DLPNO-CCSD(T)/CBS//B3LYP-D4 plus ωB97M-V/SMD solvation gives the aqueous cleavage of the Si-Ge bond of SiF3-GeH3 (a cluster model of SiGe) by F⁻ (3 further explicit waters, etchant at 1 mol/L, associative path) (remark: this method missed its lab check; the change with temperature is unreliable; ωB97M-V's barriers for Ge and SiGe are far above those from measured etch rates) a log10 of the Eyring rate per bond in s⁻¹ (80 °C, 1 mol/L of etchant) of 4.9.

TASK on r²SCAN geometries gives InP:Si (F-43m, N_Si = 6.1×10²⁰ cm⁻³, 3.12% of In sites) (periodic array of neutral dopants, at the undoped r2SCAN+rVV10 lattice, no spin-orbit coupling) (remark: not checked against measurements; the sampled k-points may miss some valleys) a Fermi level above the conduction band edge (undoped host with as many electrons in jellium) of 0.738 eV.

r²SCAN+rVV10//rev-vdW-DF2 predicts that the HCHO adsorbate on the Al/Ir-terminated IrAl(110) facet (remark: the same calculation in rev-vdW-DF2 missed its lab check) has an adsorption energy (negative if bound) of -1.59 eV and a formation energy (against CH4(g), H2O(g) and H2(g)) of 1.03 eV.

ωB97M-V//ωB97X-D3(BJ) predicts that the reaction As(O)H(g) + e⁻ → AsH(g) + O⁻(g) (remark: not checked against measurements) has a thermochemical threshold energy at 0 K of 3.09 eV.

r²SCAN+rVV10//rev-vdW-DF2 gives the reaction Mo((CH3)3CN)(NH)* → Mo((CH3)3CN)N* + H* on Mo/N-terminated β-Mo2N(001) (remark: this method puts whole depositions too far uphill; the program warned about an electronic state) a reaction energy (each species adsorbed separately) of 0.51 eV.

ωB97M-V//ωB97X-D3(BJ) predicts that the gas-phase unimolecular decomposition of the C2F2 cation to C2F + F⁺ (parent molecule: difluoroacetylene) (remark: not checked against measurements) has a dissociation energy at 0 K of 11.91 eV.

r²SCAN+rVV10 gives the etch step H(g) → H (on the site's own Si), with the surface's Ge-Si (the named bond) parted (the first reaction of H• near the Si-Ge back bond of (*Ge)(*Si)(*SiH)SiH; Ge in place of one of the site's Si neighbours) on Si(100)-(2×1) passivated with one H per dimer atom (two per dimer) (1.18 nm² cell) a zero-point correction to the reaction energy (from the separated reactants to the product) of 0.20 eV.

r²SCAN+rVV10 gives the reaction Hf-O-H* + Hf(NMe2)4 → Hf-O-Hf(NMe2)3* + HNMe2 (next cycle's ligand exchange; following O-H* + HfCl4 → O-HfCl3* + HCl and then O-HfCl3* + H2O → O-HfCl2(OH)* + HCl and then O-HfCl2(OH)* + H2O → O-HfCl(OH)2* + HCl and then O-HfCl(OH)2* + H2O → O-Hf(OH)3* + HCl; the grafted Hf is bonded to one O and one OH of the surface) on α-cristobalite SiO2(101) with 4.9 single Si-OH groups per nm² (1.63 nm² cell) (remark: other bonds change too) a Bader charge of the reacting O atom at the transition state of -1.34 e, a Bader charge of the reacting H atom at the transition state of 0.58 e, a Bader charge of the reacting Hf atom at the transition state of 2.51 e and a Bader charge of the reacting N atom at the transition state of -1.25 e.

r²SCAN+rVV10//rev-vdW-DF2 predicts that SiH3 on Ni(111) (remark: the same calculation in rev-vdW-DF2 missed its lab check) has a formation energy (against SiH4(g) and H2(g)) of -1.86 eV.

ωB97M-V/SMD//B3LYP-D4 with no outer waters predicts that the aqueous conversion of [Zr(C3H2O4)2(H2O)4] (square antiprismatic, singlet, ligand bound by 4 carboxyl O) to [Zr(C3H2O4)2(H2O)3] (capped trigonal prismatic, singlet, ligand bound by 4 carboxyl O) (balanced by liquid water; ligand, in any protonation state: malonate) (remark: not checked against measurements) has a standard Gibbs energy change at 25 °C of -4.0 kJ/mol.

r²SCAN-D4/SMD//B3LYP-D4 gives the breaking of the Si-O bond in a cluster model of SiO2, Si(OH)3-OSiH3, on reaction with HF2⁻ in the aqueous phase (3 further explicit waters, etchant at 1 mol/L, associative path) (remark: this method missed its lab check; the change with temperature is unreliable) a log10 of the Eyring rate per bond in s⁻¹ (80 °C, 1 mol/L of etchant) of 6.1.

r²SCAN gives an O atom (bonded to 1 In and 3 Zn; 3.96 Å from the defect) at interstitial H (charge -1; as a hydroxyl; nearest metals Ga at 2.5 Å, Zn at 2.5 Å, In at 2.7 Å, Zn at 3.0 Å and In at 3.1 Å) in amorphous InGaZnO4 of low density (5.24 g/cm³) (remark: such values missed their lab check; a learned potential made the glass; it may ionize in a larger cell; metals trap two of the electrons, and in HSE06 such forms are almost never as stable as charge +1; includes a lasting rearrangement of the glass) a quadrupole coupling C_Q of ¹⁷O of 1.21 MHz and a field-gradient asymmetry η of 0.42.

B2GP-PLYP-D3(BJ)//ωB97X-D3(BJ) gives the process e⁻ + C2F5CH2OH → C2F5 + CH2OH⁻ (dissociative attachment, gas phase) (parent molecule: 2,2,3,3,3-pentafluoro-1-propanol) (remark: not checked against measurements) a thermochemical threshold energy at 0 K of 4.14 eV.

r²SCAN-D4//ωB97X-D3(BJ) gives the EI fragmentation pathway SrBr + e⁻ → Sr⁺ + Br + 2e⁻ (gas phase) (remark: not checked against measurements) a thermochemical threshold energy at 0 K of 9.46 eV.

HSE gives monoclinic P21/c Hf0.75Zr0.25O2 with 12.5% cation-site Al doping and 3.12% of O sites vacant for charge compensation (stress-free, one quasi-random Hf21Zr7Al4O62 cell) (remark: not checked against measurements) a mean optical permittivity of 4.13.

transition-state theory with Eckart tunneling on ωB97M-V//ωB97X-D3(BJ) gives the gas-phase reaction C6H5NH2 + Si(OH)3(Si(OH)3) → SiH(OH)3 + Si(OH)3(NHC6H5) (second reactant: a molecular model of an oxygen vacancy, which is an Si-Si bond; surface modeled: silica) (remark: not checked against measurements; another path may be far faster) a log10 of the reaction probability per collision (100 °C, high-pressure limit) of -21.3, a log10 of the reaction probability per collision (200 °C, high-pressure limit) of -18.5, a log10 of the reaction probability per collision (300 °C, high-pressure limit) of -16.6 and a log10 of the reaction probability per collision (400 °C, high-pressure limit) of -15.3.